First-principles data

formula & case & method & remark & result \\
\hline
4H-SiC(0001), with one H on each top Si atom & etch step (*C)2Si(OH)2 + H2O(g) + H2O(g) → (*C)Si(OH)3 + *CH + H2O(g) (H2O breaking the Si-C back bond, with a second H2O as the proton's relay; once the site has reacted with 1 H2O), 0.98 nm² cell & r2SCAN+rVV10 & on the hexagonally stacked one of this polytype's two terraces & newly formed Si–O bond distance in the product state 1.63 Å; newly formed C–H bond distance in the product state 1.09 Å \\
low-cristobalite SiO$_2$(101) carrying 4.9 single (Q³) SiOH groups per 100 Å² & reaction Y-O-H* + SiCl4 → Y-O-SiCl3* + HCl (next cycle's ligand exchange; following O-H* + YCp3 → O-Y(C5H5)2* + CpH and then O-Y(C5H5)2* + H2O → O-Y(C5H5)(OH)* + CpH and then O-Y(C5H5)(OH)* + H2O → O-Y(OH)2* + CpH; the grafted Y is bonded to three O and one OH of the surface), 1.63 nm² supercell & r2SCAN+rVV10 & a surface group had already gained or lost an atom, unlike in the equation; the starting fragment isn't quite the equation's & newly formed Si–O bond distance in the final state 1.57 Å \\
bare monoclinic-phase ZrO$_2$($\bar{1}$11) & reaction SiH(NMe2)3 → SiH(NMe2)2* + NMe2* (dissociative adsorption), 1.33 nm² supercell & r2SCAN+rVV10 & - & newly formed Si–O bond distance in the final state 1.63 Å; newly formed N–Zr bond distance in the final state 2.13 Å \\
(110) surface of silicon with one H atop every top-layer Si atom & etch step (*Si)(*SiH)2Si(OH) + OH(g) → Si-O-Si, with the radical bridging the two atoms whose bond has parted (OH• breaking the Si-Si chain bond), 1.25 nm² surface cell & r2SCAN+rVV10 & - & d(Si–O) of the new bond in the product 1.75 Å \\